Calculated properties

Σ73 (661)[1-10] symmetric tilt grain boundary in fcc Cu | r²SCAN (remark: not checked against measurements) | work of separation 3.02 J/m2
hole-induced peroxide defect (self-trapped holes, net charge +2) in underdense amorphous InGaZnO4 (5.53 g/cm³) | HSE06 (relaxed in HSE06) (remark: a learned potential made the glass; not checked against measurements, and a related check on crystals missed) | standard deviation over sites at the top of the valence band of the effective correlation energy U 0.62 eV
Nb5Si3 [I4/mcm], r2SCAN structure | GGA-PBEsol | G/A (ballistic) across (001) 0.435 ×10¹⁵ S/m² | G/A (ballistic) across (100) 0.403 ×10¹⁵ S/m² | G/A (ballistic) across (110) 0.408 ×10¹⁵ S/m² | G/A (ballistic) across (101) 0.415 ×10¹⁵ S/m² | G/A (ballistic) across (111) 0.416 ×10¹⁵ S/m²
cobalt diarsenide (CoAs2) [Pnnm], r2SCAN structure, axes c < a < b | PBEsol + Boltzmann transport with a constant mean free path (remark: the same calculation in r2SCAN missed its lab check; a component's sign depends on the scattering that is assumed; so anisotropic that a polycrystal's value can lie far from the mean) | low-field Hall coefficient R_0 for H ∥ a at T = 295 K 0.279 ×10⁻¹⁰ m³/C | ordinary Hall coefficient R_0 at 295 K in a weak field parallel to b (negative for electron-like carriers) -0.086 ×10⁻¹⁰ m³/C | R_H (ordinary, B → 0, B ∥ c, T = 295 K, negative if electron-like) -0.419 ×10⁻¹⁰ m³/C | directional mean of the ordinary Hall coefficient for ω_cτ ≪ 1 at 295 K (R_H < 0 for electrons) -0.075 ×10⁻¹⁰ m³/C
reaction Ta((CH3)3CN)(N(CH3)2)2* → Ta(N(CH3)2)2* + (CH3)3CN* on N-terminated ε-TaN(10-11) | harmonic transition-state theory on RPBE//rev-vdW-DF2 (remark: the saddle has no imaginary mode on a rigid slab) | log10(k_1/s⁻¹), forward step, T = 200 °C -0.1 | log10(k_1/s⁻¹), forward step, T = 300 °C 2.1 | log10(k_1/s⁻¹), forward step, T = 400 °C 3.6 | log10(k_rev/s⁻¹) at 300 °C, per site at unit coverages -0.1
wurtzite-structure AlN with 6.25% cation-site occupancy by hafnium and 2.08% charge-compensating metal-site vacancies, (0001) film at +2% biaxial strain, one quasi-random Al44Hf3N48 cell | GGA-PBEsol (remark: the same calculation in r2SCAN+rVV10 missed its lab check) | electronic dielectric constant in the basal plane 4.82 | ε∞ (E ∥ c) 5.06
solid C10H36N10Si2 (SMILES CN(C)N[SiH](NN(C)C)N(N(C)C)[SiH](NN(C)C)NN(C)C), molecular crystal, space group P-1, 4 formula units per primitive cell | r²SCAN-D4//rev-vdW-DF2 (remark: the same calculation in rev-vdW-DF2 missed its lab check on differences between like compounds) | electronic sublimation energy (no vibrational corrections) 120.2 kJ/mol | enthalpy of sublimation at 298 K, estimated as the static sublimation energy minus 2RT 115.2 kJ/mol | DFT-D4 dispersion term in the electronic sublimation energy 74.0 kJ/mol
silicon (Si), (Ga(Si) + Cu(i)) complex, charge 0, atom: Cu with 1 Ga at 2.39 Å and 9 Si at 2.47 to 2.81 Å, part of the defect | HSE06 ΔSCF on r²SCAN geometries (remark: such values missed their lab check, which had only other elements; one k-point can split like atoms by about 0.3 eV) | Cu 2p XPS chemical shift vs. interstitial Cu (q = +1) -0.60 eV